We ran r2SCAN+rVV10 on a rearranged configuration of a-SiO2 with free surface OH after HCl adsorption at 4.1 molecules/nm² (1.45 nm² cell) (remark: a rebuilt layer, which a real surface needn't reach; from a provisional projection; one patch of a glass that a learned potential made) and found that its mean ICOHP of the intact Si–O back bonds before modification, for surface Si bonded to 1 Cl of the added atoms is -8.73 eV and its mean ICOHP of the intact Si–O back bonds after modification, for surface Si bonded to 1 added Cl is -8.86 eV.
When an isolated pair of neutral He and Al atoms (lowest electronic state found, relative to the separate atoms) is calculated with scalar-relativistic LDA (remark: not checked against measurements), the potential energy of interaction with the atoms 0.25 Å apart is 429.2 eV, the potential energy of interaction with the atoms 0.3 Å apart is 300.9 eV, the potential energy of interaction with the atoms 0.35 Å apart is 223.3 eV, the potential energy of interaction with the atoms 0.4 Å apart is 172.3 eV, the potential energy of interaction with the atoms 0.45 Å apart is 135.0 eV and the potential energy of interaction with the atoms 0.5 Å apart is 106.1 eV.